DFT results

Crystal, Space group, System, measured, Theory, Remark, Result
CsLaCdS3, Cmcm, -, -, PBEsol, -, absorption edge at α = 10 μm⁻¹ 3.225 eV; reflectance (589 nm) 19.36 %; refractive index at 589 nm 2.571; extinction coefficient k at 589 nm 0.000; refractive index at 193 nm 2.027; extinction coefficient k at 193 nm 1.679
RbBaP, F4̄3m, -, -, PET-OMat-S (machine-learned potential), -, average volume per atom 40 Å^3/atom
LaYRh2In4, C2/m, 2 + 2 superlattice, -, r2SCAN, -, formation energy -0.8 eV atom⁻¹
osmium dinitride, Pnnm, -, -, r2SCAN, -, formation energy 0.4 eV atom⁻¹
Mn₂Ga₂Se₅, -, "freestanding sheet, two layers, turned 180°, Se over a deeper Se", -, r²SCAN+rVV10, -, a-axis lattice constant 3.864 angstrom; average nearest-neighbour interatomic distance 2.471 angstrom; thickness d from the bottommost to the topmost atom 28.78 angstrom; distance between the centres of the two layers 16.01 angstrom
Mn₂CoNi, Cmmm, -, -, PBEsol, -, formation energy 0.0 eV atom⁻¹
Nb2SiC, P63/mmc, -, -, PBEsol, -, mean density of states in a window of roughly ±0.4 eV centred on EF 0.383 states/eV per atom
Ba₂CPNIBr, Pm, 2 + 2 superlattice, -, PBEsol, -, 50th-percentile optical transition energy 6.035 eV
FeCoRuGe, P3m1, 3 + 3 superlattice, -, PBEsol, -, compression modulus 223 GPa
Ga2VPO8, P-4, 1 + 1 superlattice, -, SCAN, doubtful, mh* (harmonic average over directions) 6.781 m_0
Sn, P6/mmm, -, "Sn (white tin (tetragonal), I41/amd): density = 7.31 g/cm³", r2SCAN, -, a-axis lattice constant 3.225 angstrom; c lattice constant 3.047 angstrom; ρ_calc 7.181 g/cm3; average nearest-neighbour interatomic distance 3.047 angstrom; mean bond length at the Sn site for 8-fold coordination 3.181 angstrom
Pt₂Mg₃Ag₃, R3̄m, 1 + 1 superlattice, -, EAM (force field), -, "Hill shear modulus 19.87 GPa; isotropic Young's modulus in the Voigt–Reuss–Hill (VRH) scheme 54.68 GPa; isotropic Poisson ratio (VRH) 0.376; longitudinal acoustic velocity (polycrystalline average) 3.290 km/s; speed of sound (shear waves, polycrystal) 1.467 km/s; Debye temperature from elastic constants 189.1 K"
Au₃InBi₂, I4/mmm, -, -, r2SCAN, -, average volume per atom 25 Å^3/atom
SrY₂Se₂S₂, P2, 2 + 2 superlattice, -, r2SCAN, -, formation energy -2.3 eV atom⁻¹
PdRu, P3̄m1, 2 + 2 superlattice, -, r2SCAN, -, ρ_calc 12.11 g/cm3; average nearest-neighbour interatomic distance 2.638 angstrom; a-axis lattice constant 2.735 angstrom; c lattice constant 8.789 angstrom; mean bond length at the Ru site for 12-fold coordination 2.686 angstrom; mean bond length at the Pd site for 12-fold coordination 2.755 angstrom
V3Mo3Si2, R32, 1 + 1 superlattice, -, r2SCAN, -, mean density of states in a window of roughly ±0.4 eV centred on EF 0.464 states/eV per atom
LaAg₂In₂, I4/mmm, -, -, TM, -, average volume per atom 24 Å^3/atom
SnPbBi₂O₄Cl₂, Amm2, -, -, r2SCAN, -, average volume per atom 19 Å^3/atom
TaNbCrMoC₂, P3m1, 2 + 2 superlattice, -, r2SCAN, -, calculated E_gap 0.0 eV
AgAuCu₂Co₂Sn₂, Pmmm, 1 + 1 superlattice, -, SevenNet-0 (machine-learned potential), -, compression modulus 119 GPa
RhSnPb, Pba2, 2 + 2 superlattice, -, MACE-MPA-0 (machine-learned potential), -, "Hill shear modulus 29.52 GPa; isotropic Young's modulus in the Voigt–Reuss–Hill (VRH) scheme 78.86 GPa; isotropic Poisson ratio (VRH) 0.336; longitudinal acoustic velocity (polycrystalline average) 3.344 km/s; speed of sound (shear waves, polycrystal) 1.664 km/s; Debye temperature from elastic constants 197.6 K"
Mo2AsP, Pmm2, 1 + 1 superlattice, -, AM05, -, mean density of states in a window of roughly ±0.4 eV centred on EF 0.450 states/eV per atom
AuIn, P6₃/mmc, -, -, r2SCAN, -, compression modulus 86 GPa
Mo₂Ag₂CuAl₃, P4mm, -, -, PBEsol, "doubtful: the average over energy may be far from the value at the Fermi level itself, and can even change the other way", mean density of states in a window of roughly ±0.4 eV centred on EF 0.613 states/eV per atom
rutile GeO2, P42/mnm, -, "refractive index = 2.016 (crystalline, 6-coordinated Ge, at 589 nm, mean over crystal directions if anisotropic)", HSE06, -, absorption edge at α = 10 μm⁻¹ 6.255 eV; reflectance (589 nm) 9.305 %; refractive index at 589 nm 1.878; extinction coefficient k at 589 nm 0.000; refractive index at 193 nm 2.110; extinction coefficient k at 193 nm 0.174
Ir3NiAu, P2/m, 1 + 1 superlattice, -, PET-OMat-S (machine-learned potential), -, average volume per atom 15 Å^3/atom
Zr₂Sc₂Co₃Ga, P4/mmm, 4 + 4 superlattice, -, PBEsol, -, ρ_calc 6.796 g/cm3; average nearest-neighbour interatomic distance 2.708 angstrom; a-axis lattice constant 3.097 angstrom; c lattice constant 26.44 angstrom; mean bond length at the Sc site for 13-fold coordination 2.869 angstrom; mean bond length at the Zr site for 13-fold coordination 2.896 angstrom
WFePt₂, P4/mmm, -, -, PBEsol, "doubtful: the k-mesh, or the interpolation on it, may be too coarse", "magnetocrystalline anisotropy per atom (positive favours an easy axis over an easy plane) 0.306 meV per atom; volumetric magnetocrystalline anisotropy Kmc (positive for easy axis, negative for easy plane) 3.437 MJ/m³"
2H-CuGaO2, P63/mmc, -, -, r2SCAN, -, formation energy -1.5 eV atom⁻¹
ordered ZrTe₀.₅Se₀.₅, Pmc2₁, 1 + 1 superlattice, -, r²SCAN-L, doubtful: it includes the strain energy of another functional's geometry, formation energy -1.1 eV atom⁻¹
TaPd₅, C2/m, -, -, r2SCAN, -, mean density of states in a window of roughly ±0.4 eV centred on EF 0.508 states/eV per atom
Ir₃SiGe, P2/m, 1 + 1 superlattice, -, PBEsol, -, mean density of states in a window of roughly ±0.4 eV centred on EF 0.240 states/eV per atom